Calculated properties

1. CaSnO3 (Pnma): DFT-r2SCAN mh* (Fröhlich model) 3.8 m0, Fröhlich-model mass m* of conduction electrons 0.42 m0
2. MgZn2Te3 (Cc): DFT-r2SCAN mh* (Fröhlich model) 0.58 m0, Fröhlich-model mass m* of conduction electrons 0.15 m0
3. Ga7AlSb8 (F-43m): DFT-r2SCAN mh* (Fröhlich model) 0.28 m0, Fröhlich-model mass m* of conduction electrons 0.036 m0
4. monoclinic HgAg2GeTeS3 (Cm, No. 8): DFT-r2SCAN mh* (Fröhlich model) 0.88 m0, Fröhlich-model mass m* of conduction electrons 0.11 m0
5. InGa3O6 (Cm): DFT-r2SCAN mh* (Fröhlich model) 3.5 m0, Fröhlich-model mass m* of conduction electrons 0.25 m0
6. tetragonal Hf2ON2 (I4/mmm, No. 139): DFT-r2SCAN mh* (Fröhlich model) 0.89 m0, Fröhlich-model mass m* of conduction electrons 0.49 m0
7. tetragonal copper cadmium germanium sulfide (Cu2CdGeS4) (I-42m, No. 121): DFT-r2SCAN mh* (Fröhlich model) 0.86 m0, Fröhlich-model mass m* of conduction electrons 0.14 m0
8. monoclinic Ga3ScN4 (Cm, No. 8): DFT-r2SCAN mh* (Fröhlich model) 1.8 m0, Fröhlich-model mass m* of conduction electrons 0.22 m0
9. beta-Ga2O3 (C2/m): DFT-r2SCAN mh* (Fröhlich model) 3.9 m0, Fröhlich-model mass m* of conduction electrons 0.26 m0
10. orthorhombic Cd3MgTe4 (Amm2, No. 38): DFT-r2SCAN mh* (Fröhlich model) 0.56 m0, Fröhlich-model mass m* of conduction electrons 0.12 m0
11. 2H-SiC (P63mc): DFT-r2SCAN mh* (Fröhlich model) 1.1 m0, Fröhlich-model mass m* of conduction electrons 0.36 m0
12. rhombohedral AlGaP2 (R3m, No. 160): DFT-r2SCAN mh* (Fröhlich model) 0.61 m0, Fröhlich-model mass m* of conduction electrons 0.39 m0